Compound, Symmetry, System, Theory, Remark, Result
hafnium niobium oxide HfNb2O6, C222, -, DFT-PBE, -, density 3.550 g/cm³; mean distance to the nearest neighbour 1.916 Å; lattice constant a 5.786 Å; lattice constant b 10.68 Å; lattice constant c 6.971 Å; mean distance from the Nb site to its 4 nearest neighbours 1.910 Å
HfGeSi2O8, I-4m2, -, DFT-PBE, -, volume 10.4 Å³/atom
NbTa2 intermetallic, P-3m1, -, DFT-PBEsol, -, density of states within about 0.2 eV of the Fermi level 1.296 states/eV per atom; mean Fermi velocity 4.572 10⁵ m/s
sodium lithium sulfide Na2LiS3, Amm2, under 4.5 GPa, PET-OMat-S+D3(BJ) (machine-learned potential), -, volume 17.6 Å³/atom
lanthanum lutetium oxide (LaLuO3), P3m1, -, DFT-r2SCAN, doubtful: it includes the strain energy of another functional's geometry, energy of formation -3.67 eV/atom
tungsten molybdenum silicide W3MoSi8, Cmmm, -, DFT-r2SCAN, -, volume 13.4 Å³/atom
Al2NP, R3m, -, DFT-PBE, -, lowest optical phonon at the zone centre (negative if imaginary) 151.5 cm⁻¹
CsKH6HfO6, R3, -, SevenNet-0 (machine-learned potential), -, volume 12.2 Å³/atom